PbNiC₄N₄ (P2/c, #13) | r2SCAN+rVV10 (remark: without LO-TO splitting) | highest Γ-point phonon frequency 2217 cm^-1
CdSO₄ (Cmcm, #63) | r2SCAN, of the electrons alone | birefringence Δn 0.015 | index of refraction 1.677
Cs2HF (P4/mmm) | HSE06 | calculated direct band gap 4.67 eV
AgPH₂Se₂ (C2/m, #12) | rev-vdW-DF2 | total magnetic moment per atom 0.00 μB/atom
PdCsCl₃ (Pm3̄m, #221) | r2SCAN+rVV10 | atomic volume 24.6 Å³ per atom
InNbTi₂ (P4/mmm, #123) | the learned potential PET-MAD, at its own relaxed structure and not DFT's | volume V after geometry optimisation with a machine-learned force field 18.21 Å³ per atom | MLIP formation energy (MLIP-relaxed structures) -0.169 eV per atom | energy relative to competing phases from a machine-learning potential at its own optimized geometries 20 meV per atom
Li₄GeSi (R3m, #160) | PBEsol | ωln 19.6 meV | twice the first moment of the Eliashberg function α²F(ω) 188 meV²
Mn2Fe3B4 (Immm) | r²SCAN | total magnetic moment per atom 1.35 μB/atom